Computed values

compound; symmetry; functional; result
CaRhGa2; Cmcm; r2SCAN meta-GGA; "interband ε2 (0.5 eV) 47; interband ε2 (0.75 eV) 29; interband ε2 (1 eV) 30; interband ε2 (1.25 eV) 30; interband ε2 (1.5 eV) 21; interband ε2 (2 eV) 8.6"
GaTaBr6; C2/m; r2SCAN+rVV10; "electron mass (at 2° from [101]) 0.27 m_e; electron mass (along b) 3.8 m_e; electron mass (at 4° from [10−1]) 4.5 m_e"
La₃NiPd; C2/m; r2SCAN meta-GGA; "field gradient Vzz (Ni) -6.63 ×10²¹ V/m²; field gradient's asymmetry (Ni) 0.96; quadrupole coupling size (Ni) 26.0 MHz; highest NQR line (Ni) 14.8 MHz; field gradient Vzz (Pd) -10.1 ×10²¹ V/m²; field gradient's asymmetry (Pd) 0.28"
Sc₂InGe₂; P4/mbm; r2SCAN meta-GGA; volume 19.8 Å³ per atom
NH4LiBeF4; Pna21; r2SCAN shifted to the HSE06 gap; "onset of direct absorption at 1 per μm 9.50 eV; theoretical onset above band gap 0.40 eV; onset of direct absorption at 10 per μm 10.03 eV; direct absorption at 589 nm 0.00 per μm; efficiency of an ideal solar cell 0.5 μm thick by direct absorption 0.0 %"
In₉Sn₂Bi; P4/mmm; r2SCAN meta-GGA; "plasma frequency 7.98 eV; rms Fermi velocity 11.7 ×10⁵ m/s; resistivity times mean free path 9.69 ×10⁻¹⁶ Ω m²; lowest plasma frequency 7.78 eV; highest plasma frequency 8.35 eV; resistivity times mean free path along best axis 9.23 ×10⁻¹⁶ Ω m²"
CsK₂RuCl₈; P2/m; r2SCAN+rVV10; "states at the Fermi level per eV per atom of its element (Ru 4d) 0.84; states at the Fermi level per eV per atom of its element (Cl 3p) 0.12"
YMg3Ag2; P6/mmm; r2SCAN meta-GGA; "daylight through a 10 nm film 31 %; width of hyperbolic range 0.00 eV; mean interband ε2 from 800 to 2500 nm 39"
Sc3Ir; Pnma; r2SCAN meta-GGA; "states at the Fermi level per eV per atom of its element (Sc 3d) 0.58; states at the Fermi level per eV per atom of its element (Ir 5d) 0.14"
Sr₂Ni₉Ga; Cmmm; r2SCAN meta-GGA; "electrons per atom (filled shells, Ni 3d) 8.9; band centre from the Fermi level (filled shells, Ni 3d) -1.72 eV; electrons per atom (filled shells, Ga 4s) 1.4; band centre from the Fermi level (filled shells, Ga 4s) -7.09 eV; electrons per atom (filled shells, Ga 4p) 2.7; band centre from the Fermi level (filled shells, Ga 4p) -3.28 eV"
KSr₂InBr₆; R3; r2SCAN+rVV10; energy of formation -1.95 eV per atom
HfTi₃CN₃; Pm3̄m; r2SCAN meta-GGA; "plasma frequency 6.41 eV; rms Fermi velocity 6.66 ×10⁵ m/s; resistivity times mean free path 8.17 ×10⁻¹⁶ Ω m²"
tetragonal platinum(II) oxide; -; r2SCAN meta-GGA; "interband ε2 (3 eV) 12; interband ε2 (5 eV) 4.2"
MgH₄C₄O₆; I222; r2SCAN meta-GGA; distance to the next valence band 0.16 eV
La₂Ru₃B₅; C2; r2SCAN meta-GGA; "interband ε2 (3 eV) 15; interband ε2 (5 eV) 9.0"
SrYAgF6; P-31c; r2SCAN meta-GGA; energy of formation -3.55 eV per atom